Computed values

* amorphous oxide with a metal composition of In:Ga:Zn = 3:2:1, In atom (bonded to 5 O; 2.62 Å from the defect) at interstitial H (charge +1; as a hydroxyl; nearest metals In at 2.5 Å, In at 2.5 Å, In at 2.6 Å, In at 3.1 Å and Ga at 3.3 Å): LAK on r2SCAN geometries (remark: such values missed their lab check, which had only other elements; a learned potential made the glass) ¹¹⁵In quadrupole coupling C_Q (eQV_zz/h) 241 MHz
* amorphous In$_{2}$O$_{3}$, In atom (bonded to 4 O and 1 H; to 5 O without the defect; 1.96 Å from the defect) at interstitial H (charge -1; as H on metal; nearest metals In at 1.9 Å, In at 2.0 Å, In at 2.9 Å, In at 3.3 Å and In at 3.4 Å): LAK on r2SCAN geometries (remark: such values missed their lab check, which had only other elements; a learned potential made the glass; the structure isn't a minimum in HSE06; usually not the lowest form at this charge; the sign means little, as η is near 1) ¹¹⁵In quadrupole coupling C_Q (eQV_zz/h) 216 MHz
* amorphous In-Ga oxide (In:Ga = 2:1), In atom (bonded to 6 O; 3.94 Å from the defect) at an O vacancy holding one H (charge -1; as H on metal; the missing O was bonded to 4 In; nearest metals In at 2.0 Å, In at 2.2 Å, In at 2.4 Å, In at 2.6 Å and Ga at 3.4 Å): DFT-r2SCAN (remark: such values missed their lab check, which had only other elements; a learned potential made the glass; it may ionize in a larger cell; metals trap two of the electrons, and in HSE06 such forms are almost never as stable as charge +1; includes a lasting rearrangement of the glass) ¹¹⁵In quadrupole coupling C_Q (eQV_zz/h) -207 MHz, EFG asymmetry parameter η 0.74
* amorphous In-Ga-Zn oxide (In:Ga:Zn = 3:1:1), In atom (bonded to 7 O at 2.13 to 2.62 Å), defect-free, quenched sample 7: DFT-r2SCAN (remark: such values missed their lab check, which had only other elements; a learned potential made the glass) ¹¹⁵In quadrupole coupling C_Q (eQV_zz/h) -173 MHz, EFG asymmetry parameter η 0.63
* amorphous In-Ga-Zn oxide (In:Ga:Zn = 1:4:1), In atom (bonded to 6 O at 2.09 to 2.33 Å), defect-free, quenched sample 5: DFT-r2SCAN (remark: such values missed their lab check, which had only other elements; a learned potential made the glass; the sign means little, as η is near 1) ¹¹⁵In quadrupole coupling C_Q (eQV_zz/h) -162 MHz, EFG asymmetry parameter η 0.91
* amorphous oxide with a metal composition of In:Ga:Zn = 10:1:1, In atom (bonded to 6 O; 3.75 Å from the defect) at an O vacancy (charge +2; the missing O was bonded to 3 In and 1 Zn; nearest metals In at 2.0 Å, Zn at 2.2 Å, In at 2.2 Å, In at 2.9 Å and Zn at 3.1 Å): HSE06 on r2SCAN geometries (remark: such values missed their lab check, which had only other elements; a learned potential made the glass; includes a lasting rearrangement of the glass) ¹¹⁵In quadrupole coupling C_Q (eQV_zz/h) -447 MHz
* amorphous oxide of In and Zn in the atomic ratio 5:1, In atom (bonded to 5 O; to 6 O without the defect; 3.66 Å from the defect) at an O vacancy with one H 2.8 Å away (charge -1; as H on metal; the missing O was bonded to 2 In and 1 Zn; the metals nearest to the vacant site are In at 1.8 Å, Zn at 1.9 Å, In at 2.5 Å, Zn at 2.7 Å and In at 3.6 Å): HSE06 on r2SCAN geometries (remark: such values missed their lab check, which had only other elements; a learned potential made the glass; it may ionize in a larger cell; metals trap two of the electrons, and in HSE06 such forms are almost never as stable as charge +1) ¹¹⁵In quadrupole coupling C_Q (eQV_zz/h) 312 MHz
* amorphous oxide of In and Ga in the atomic ratio 1:1, In atom (with a share of the trapped electrons; neighbours O at 2.07, 2.17, 2.32 and 2.45 Å; nearest metal Ga at 2.96 Å; 1.64 Å from the defect) at an O vacancy (charge 0; the missing O was bonded to 3 In and 1 Ga; nearest metals In at 1.6 Å, In at 2.0 Å, Ga at 2.4 Å, In at 2.4 Å and In at 3.7 Å): HSE06 on r2SCAN geometries (remark: such values missed their lab check, which had only other elements; a learned potential made the glass; the sign means little, as η is near 1) ¹¹⁵In quadrupole coupling C_Q (eQV_zz/h) -320 MHz, EFG asymmetry parameter η 0.96
* amorphous In-Ga-Zn oxide (In:Ga:Zn = 2:1:2), In atom (with a share of the trapped electrons; neighbours O at 2.09, 2.16 and 2.19 Å; nearest metal Zn at 2.71 Å; 2.82 Å from the defect) at an O vacancy holding one H (charge -1; as H on metal; the missing O was bonded to 1 Ga and 3 Zn; nearest metals Zn at 1.7 Å, Ga at 2.1 Å, Zn at 2.5 Å, Zn at 2.8 Å and In at 2.8 Å): DFT-r2SCAN (remark: such values missed their lab check, which had only other elements; a learned potential made the glass; it may ionize in a larger cell; metals trap two of the electrons, and in HSE06 such forms are almost never as stable as charge +1) ¹¹⁵In quadrupole coupling C_Q (eQV_zz/h) 283 MHz, EFG asymmetry parameter η 0.08
* amorphous In-Ga-Zn oxide (In:Ga:Zn = 2:1:3), In atom (bonded to 5 O; 3.60 Å from the defect) at an O vacancy holding one H (charge +1; as H on metal; the missing O was bonded to 1 Ga and 2 Zn; nearest metals Ga at 1.8 Å, Zn at 1.9 Å, Zn at 2.1 Å, Zn at 2.9 Å and Ga at 3.3 Å): HSE06 on r2SCAN geometries (remark: such values missed their lab check, which had only other elements; a learned potential made the glass) ¹¹⁵In quadrupole coupling C_Q (eQV_zz/h) -232 MHz
* amorphous oxide with a metal composition of In:Ga:Zn = 4:1:1, In atom (bonded to 5 O; to 6 O without the defect; 4.00 Å from the defect) at an O vacancy (charge 0; the missing O was bonded to 2 In, 1 Ga and 1 Zn; nearest metals Zn at 1.7 Å, Ga at 2.0 Å, In at 2.4 Å, In at 2.6 Å and Ga at 3.2 Å): HSE06 on r2SCAN geometries (remark: such values missed their lab check, which had only other elements; a learned potential made the glass) ¹¹⁵In quadrupole coupling C_Q (eQV_zz/h) 245 MHz
* amorphous oxide of In and Zn in the atomic ratio 2:1, In atom (bonded to 6 O; 3.87 Å from the defect) at an O vacancy with one H 3.8 Å away (charge -1; as H on metal; the missing O was bonded to 3 In and 1 Zn; the metals nearest to the vacant site are Zn at 1.8 Å, In at 1.8 Å, In at 2.2 Å, Zn at 2.9 Å and In at 3.2 Å): HSE06 on r2SCAN geometries (remark: such values missed their lab check, which had only other elements; a learned potential made the glass; it may ionize in a larger cell; metals trap two of the electrons, and in HSE06 such forms are almost never as stable as charge +1) ¹¹⁵In quadrupole coupling C_Q (eQV_zz/h) 241 MHz
* amorphous In-Ga-Zn oxide (In:Ga:Zn = 2:3:1), In atom (bonded to 5 O; 3.90 Å from the defect) at an O vacancy with one H 2.5 Å away (charge -1; as H on metal; the missing O was bonded to 2 Ga and 1 Zn; the metals nearest to the vacant site are Ga at 1.4 Å, Zn at 1.6 Å, Ga at 2.9 Å, Ga at 3.4 Å and Zn at 3.4 Å): LAK on r2SCAN geometries (remark: such values missed their lab check, which had only other elements; a learned potential made the glass; metals trap two of the electrons, and in HSE06 such forms are almost never as stable as charge +1) ¹¹⁵In quadrupole coupling C_Q (eQV_zz/h) 123 MHz
* amorphous oxide of In and Zn in the atomic ratio 1:3, In atom (bonded to 6 O; 3.21 Å from the defect) at an O vacancy with one H 2.4 Å away (charge -1; as H on metal; the missing O was bonded to 1 In and 3 Zn; the metals nearest to the vacant site are In at 1.7 Å, Zn at 1.8 Å, Zn at 2.0 Å, Zn at 2.3 Å and In at 3.3 Å): DFT-r2SCAN (remark: such values missed their lab check, which had only other elements; a learned potential made the glass; it may ionize in a larger cell; metals trap two of the electrons, and in HSE06 such forms are almost never as stable as charge +1) ¹¹⁵In quadrupole coupling C_Q (eQV_zz/h) -194 MHz, EFG asymmetry parameter η 0.86
* amorphous InGaZnO4 (cooled at 3 K/ps), In atom (bonded to 6 O at 2.06 to 2.39 Å), defect-free, quenched sample 6: HSE06 on r2SCAN geometries (remark: such values missed their lab check, which had only other elements; a learned potential made the glass) ¹¹⁵In quadrupole coupling C_Q (eQV_zz/h) 249 MHz
* amorphous oxide of In and Ga in the atomic ratio 1:2, In atom (bonded to 5 O at 2.09 to 2.18 Å), sample 5, generated by quenching, no defect introduced: DFT-r2SCAN (remark: such values missed their lab check, which had only other elements; a learned potential made the glass) ¹¹⁵In quadrupole coupling C_Q (eQV_zz/h) 178 MHz, EFG asymmetry parameter η 0.75
* amorphous In-Ga-Zn oxide (In:Ga:Zn = 5:1:6), In atom (bonded to 6 O at 2.08 to 2.38 Å), defect-free, quenched sample 5: DFT-r2SCAN (remark: such values missed their lab check, which had only other elements; a learned potential made the glass) ¹¹⁵In quadrupole coupling C_Q (eQV_zz/h) 173 MHz, EFG asymmetry parameter η 0.86
* amorphous oxide with a metal composition of In:Ga:Zn = 1:1:2, In atom (bonded to 5 O; 3.58 Å from the defect) at interstitial H (charge -1; as H on metal; nearest metals Zn at 1.6 Å, Ga at 1.7 Å, Ga at 3.5 Å, In at 3.5 Å and In at 3.6 Å): DFT-r2SCAN (remark: such values missed their lab check, which had only other elements; a learned potential made the glass; usually not the lowest form at this charge) ¹¹⁵In quadrupole coupling C_Q (eQV_zz/h) 202 MHz, EFG asymmetry parameter η 0.40
* amorphous oxide of In and Ga in the atomic ratio 3:1, In atom (bonded to 6 O; 2.60 Å from the defect) at interstitial H (charge +1; as a hydroxyl; nearest metals In at 2.4 Å, In at 2.6 Å, In at 2.6 Å, In at 2.8 Å and In at 2.9 Å): LAK on r2SCAN geometries (remark: such values missed their lab check, which had only other elements; a learned potential made the glass) ¹¹⁵In quadrupole coupling C_Q (eQV_zz/h) -117 MHz
* amorphous oxide of In and Zn in the atomic ratio 1:1, In atom (bonded to 6 O; 3.94 Å from the defect) at interstitial H (charge -1; as H on metal; nearest metals In at 1.8 Å, In at 2.7 Å, Zn at 2.9 Å, In at 2.9 Å and Zn at 3.5 Å): DFT-r2SCAN (remark: such values missed their lab check, which had only other elements; a learned potential made the glass; the structure isn't a minimum in HSE06; usually not the lowest form at this charge) ¹¹⁵In quadrupole coupling C_Q (eQV_zz/h) -402 MHz, EFG asymmetry parameter η 0.07
* amorphous oxide with a metal composition of In:Ga:Zn = 1:3:6, In atom (bonded to 5 O and 1 H; to 6 O without the defect; 2.10 Å from the defect) at an O vacancy holding two H (charge 0; as two H on metals; the missing O was bonded to 3 In and 1 Zn; nearest metals Zn at 2.3 Å, In at 2.3 Å, In at 2.4 Å, In at 2.5 Å and In at 3.0 Å): LAK on r2SCAN geometries (remark: such values missed their lab check, which had only other elements; a learned potential made the glass) ¹¹⁵In quadrupole coupling C_Q (eQV_zz/h) -136 MHz